Computed values

With r²SCAN+U, we obtain for Al₃CrFe₄O₁₂ [R3] a rigidity modulus of 118.6 GPa and an E of 304 GPa.